Q: What does r²SCAN give for Sr2Ag4AuGa3 (P-4m2)?
A: The electric field gradient V_zz at Sr is 0.78 ×10²¹ V/m², the asymmetry parameter of the electric field gradient at Sr is 0.92, the absolute value of the nuclear quadrupole coupling constant of strontium is 5.75 MHz and the highest Sr NQR frequency is 0.888 MHz.

Q: What does r²SCAN+rVV10 give for C4H4N8O2 (P21/c)?
A: The electric field gradient V_zz at O is -12.0 ×10²¹ V/m², the asymmetry parameter of the electric field gradient at O is 0.76, the absolute value of the nuclear quadrupole coupling constant of oxygen is 7.40 MHz and the highest O NQR frequency is 2.04 MHz.

Task: estimate the r²SCAN+rVV10 result for C12H15ClN4O7 (P-1).
Answer: electric field gradient V_zz at Cl 36.0 ×10²¹ V/m², asymmetry parameter of the electric field gradient at Cl 0.12, absolute value of the nuclear quadrupole coupling constant of chlorine 71.1 MHz and highest Cl NQR frequency 35.6 MHz

Task: estimate the r²SCAN result for Sc3Mg4Ag (P4/mmm).
Answer: electric field gradient V_zz at Ag -4.96 ×10²¹ V/m² and asymmetry parameter of the electric field gradient at Ag 0.00

Q: What does r²SCAN give for SrAg2ZrF8 (Pmmm)?
A: The electric field gradient V_zz at Zr is 9.98 ×10²¹ V/m², the asymmetry parameter of the electric field gradient at Zr is 0.95, the absolute value of the nuclear quadrupole coupling constant of zirconium is 42.5 MHz and the highest Zr NQR frequency is 11.3 MHz.

Task: estimate the r²SCAN result for YScPd2Al4 (Amm2).
Answer: electric field gradient V_zz at Y 6.10 ×10²¹ V/m², asymmetry parameter of the electric field gradient at Y 0.89, electric field gradient V_zz at Sc -2.51 ×10²¹ V/m², asymmetry parameter of the electric field gradient at Sc 0.72, absolute value of the nuclear quadrupole coupling constant of scandium 13.4 MHz and highest Sc NQR frequency 2.71 MHz

Task: estimate the r²SCAN result for Gd3NbO7 (C2221).
Answer: electric field gradient V_zz at Nb 10.8 ×10²¹ V/m², asymmetry parameter of the electric field gradient at Nb 0.11, absolute value of the nuclear quadrupole coupling constant of niobium 83.7 MHz and highest Nb NQR frequency 13.9 MHz

Q: What does r²SCAN+rVV10 give for AlGeBr5 (Cc)?
A: The electric field gradient V_zz at Al is -1.25 ×10²¹ V/m², the asymmetry parameter of the electric field gradient at Al is 0.70, the absolute value of the nuclear quadrupole coupling constant of aluminum is 4.45 MHz, the highest Al NQR frequency is 1.24 MHz, the electric field gradient V_zz at Ge is -19.8 ×10²¹ V/m² and the asymmetry parameter of the electric field gradient at Ge is 0.06.

Q: What does r²SCAN give for CaPt3Ga4 (P4/mmm)?
A: The electric field gradient V_zz at Ca is 3.10 ×10²¹ V/m², the asymmetry parameter of the electric field gradient at Ca is 0.00, the absolute value of the nuclear quadrupole coupling constant of calcium is 3.06 MHz, the highest Ca NQR frequency is 0.655 MHz, the electric field gradient V_zz at Ga is 1.13 ×10²¹ V/m² and the asymmetry parameter of the electric field gradient at Ga is 0.12.

Task: estimate the r²SCAN result for Ti3VAl2C2 (P3m1).
Answer: electric field gradient V_zz at V -0.73 ×10²¹ V/m², asymmetry parameter of the electric field gradient at V 0.00, absolute value of the nuclear quadrupole coupling constant of vanadium 0.917 MHz and highest V NQR frequency 0.196 MHz

Q: What does r²SCAN+rVV10 give for SnTe2 (I-42d)?
A: The electric field gradient V_zz at Sn is 1.33 ×10²¹ V/m², the asymmetry parameter of the electric field gradient at Sn is 0.00, the electric field gradient V_zz at Te is -61.2 ×10²¹ V/m² and the asymmetry parameter of the electric field gradient at Te is 0.36.

Task: estimate the r²SCAN result for Pt6ZnBi (P4/mmm).
Answer: electric field gradient V_zz at Zn -0.27 ×10²¹ V/m², asymmetry parameter of the electric field gradient at Zn 0.00, absolute value of the nuclear quadrupole coupling constant of zinc 0.791 MHz, highest Zn NQR frequency 0.237 MHz, electric field gradient V_zz at Bi 11.4 ×10²¹ V/m² and asymmetry parameter of the electric field gradient at Bi 0.00

Task: estimate the r²SCAN result for Y5Ir2Zn (I4/mcm).
Answer: electric field gradient V_zz at Zn 0.86 ×10²¹ V/m², asymmetry parameter of the electric field gradient at Zn 0.00, absolute value of the nuclear quadrupole coupling constant of zinc 2.54 MHz and highest Zn NQR frequency 0.761 MHz

Task: estimate the r²SCAN+rVV10 result for K2CdBrCl3 (Immm).
Answer: electric field gradient V_zz at Br 20.2 ×10²¹ V/m², asymmetry parameter of the electric field gradient at Br 0.24, absolute value of the nuclear quadrupole coupling constant of bromine 150 MHz and highest Br NQR frequency 75.9 MHz

Task: estimate the r²SCAN result for Ni2FeGe (P21/m).
Answer: electric field gradient V_zz at Fe 2.67 ×10²¹ V/m², asymmetry parameter of the electric field gradient at Fe 0.98, electric field gradient V_zz at Ge 2.46 ×10²¹ V/m², asymmetry parameter of the electric field gradient at Ge 0.25, absolute value of the nuclear quadrupole coupling constant of germanium 11.7 MHz and highest Ge NQR frequency 1.93 MHz

Task: estimate the r²SCAN result for Zr2Pd5Pt5 (C2/m).
Answer: electric field gradient V_zz at Zr 2.66 ×10²¹ V/m², asymmetry parameter of the electric field gradient at Zr 0.03, absolute value of the nuclear quadrupole coupling constant of zirconium 11.3 MHz and highest Zr NQR frequency 3.39 MHz